DFT results

1. otherwise chlorine-covered silicon (001)-(2×1) surface, reaction Si2H6(g) → Si2H5* + H* (dissociative adsorption) at the two atoms of one dimer (bare Si and bare Si), 2.36 nm² slab cell: transition-state theory on HSE06-D3(BJ)//r2SCAN+rVV10 (remark: r2SCAN+rVV10 missed its lab check on barriers) log10(k/s⁻¹) from the adsorbed state at 1000 °C 11.5